DFT results

r2SCAN meta-GGA run on Sc₃GaSe₄Te₂ (space group #5) (remark: doubtful: the cell and its end members may not have kept one structure) finished: enthalpy of mixing ΔH_mix from the Immm end members Sc₂Se₂Te and Ga₂Se₂Te = 47.47 meV/atom